Computed values

SiC: 4H-SiC with 3 C removed, structure e53682 by PBEsol => E_rel (start = 0) -0.48 eV
structure 20474e of Si(001) with 2 Si missing and an additional 1 B, 2 P and 2 H by PBEsol => E_rel (start = 0) -0.44 eV
Al2O3: α-Al2O3 with 1 N added and 3 O removed, in charge state +1, structure eba564 by PBEsol => E_rel (start = 0) -0.10 eV
InSe: monolayer InSe with 3 O and 1 Se added, structure fdc038 by PBEsol => E_rel (start = 0) -0.23 eV
ZrO2: monoclinic ZrO2 with 1 Cl, 1 Nb and 1 O added, and 1 Zr removed, structure bc0485 by PBEsol => E_rel (start = 0) -0.21 eV
GaN: GaN with 1 C, 1 Mg and 1 H added, and 1 Ga and 1 N removed, in charge state −1, structure 3d1ae9 by PBEsol => E_rel (start = 0) -0.47 eV
Ge: germanium with 2 C added and 3 Ge removed, structure e70e41 by r2SCAN => E_rel (start = 0) -0.67 eV
HfO2: polar orthorhombic HfO2 with 3 O removed, in charge state +2, structure e2a57e by PBEsol => E_rel (start = 0) 0.06 eV